compound, symmetry, method, volume per atom [A^3/atom]
Zn4NiAuGa2 intermetallic, P4/mmm, SevenNet-l3i5 (machine-learned potential), 15